Simulation summary

According to rev-vdW-DF2//r2SCAN+rVV10, the reaction Ru(EtCp)2 → C14H17Ru* + H* (by C-H scission; Ru(EtCp)2 = bis(ethylcyclopentadienyl)ruthenium) at a full inhibitor layer of (diethylamino)trimethylsilane (bound by SiMe3(NEt2) → SiC7H18N* + ½ H2; 1.9 per nm²), less one molecule per cell, on clean Ru(0001) (in-plane cell area 1.57 nm²) (remark: not checked against measurements; an unconfirmed saddle; the inhibitors move aside, over an unknown barrier) has an E$_{TS}$ relative to the separated reactants of -1.29 eV, an activation energy E$_{a}$ referenced to the adsorbed state of 0.82 eV and a ΔE$_{TS}$, inhibited minus uninhibited surface, each at its best site of 0.54 eV.
According to rev-vdW-DF2//r2SCAN+rVV10, the reaction Mo(CO)6 → Mo(CO)5* + CO* at a full inhibitor layer of pivalic acid (bound by tBuCOOH → C5H9O2* + ½ H2; 3.9 per nm²) on TiN(100) (clean surface) (in-plane cell area 1.78 nm²) (remark: not checked against measurements; from a constrained structure, not a true saddle; the reference layer relaxed to a lower form) has an E$_{TS}$ relative to the separated reactants of 5.88 eV and a ΔE$_{TS}$, inhibited minus uninhibited surface, each at its best site of 6.45 eV.
At the HSE06-D3(BJ)//r2SCAN+rVV10 level, the reaction [C4H9S]* + Y(MeCp)3 → MeCp* + [C4H9S]Y(MeCp)2 (Y(MeCp)3 = tris(methylcyclopentadienyl)yttrium) at a full inhibitor layer of butanethiol (bound by BuSH + OH* → C4H9S* + H2O; 3.3 per nm²), less one molecule per cell, on a-HfO$_{2}$ with an OH site density of 6.7 sites/nm² (in-plane cell area 1.19 nm²) (remark: not checked against measurements; from a constrained structure, not a true saddle; one patch of a glass that a learned potential made; the constraint may raise the top; the products lie above the transition state) shows an E$_{TS}$ relative to the separated reactants of 0.84 eV.
According to optB88-vdW//r2SCAN+rVV10, the reaction C8H17S* + H2 → OctSH + H* at a full inhibitor layer of 1-octanethiol (bound by OctSH → C8H17S* + ½ H2; 6.1 per nm²) on clean Cu(111) (in-plane cell area 1.48 nm²) (remark: r2SCAN+rVV10 missed its lab check on layers' densities and losses; a higher saddle may lie on the way) has an E$_{TS}$ relative to the separated reactants of 1.24 eV and a largest step barrier relative to a minimum on the path of 0.87 eV.
According to optB88-vdW//r2SCAN+rVV10, the reaction SiH3(NSi2H6) → SiH2(NSi2H6)* + H* at a full inhibitor layer of aniline (bound by aniline → C6H6N* + ½ H2; 2.7 per nm²) on clean W(110) (in-plane cell area 1.48 nm²) (remark: not checked against measurements; the inhibitors move aside, over an unknown barrier; the top may be a constrained point on the way into the layer) has an E$_{TS}$ relative to the separated reactants of -0.47 eV and a ΔE$_{TS}$, inhibited minus uninhibited surface, each at its best site of 4.90 eV.
At the HSE06-D3(BJ)//r2SCAN+rVV10 level, the reaction O-H* + Y(MeCp)3 → O-Y(MeCp)2* + MeCpH (Y(MeCp)3 = tris(methylcyclopentadienyl)yttrium) at a full inhibitor layer of (dimethylamino)trimethylsilane (bound by SiMe3(NMe2) + H* → SiC3H9* + C2H7N; 2.8 per nm²) on a-SiO$_{2}$ with an OH site density of 4.1 sites/nm² (in-plane cell area 1.45 nm²) (remark: not checked against measurements; a spectator ligand has slipped on or left its metal; one patch of a glass that a learned potential made; the slab has a lower form) shows an E$_{TS}$ relative to the separated reactants of 2.63 eV, an activation energy E$_{a}$ referenced to the adsorbed state of 3.44 eV and a ΔE$_{TS}$, inhibited minus uninhibited surface, each at its best site of 3.50 eV.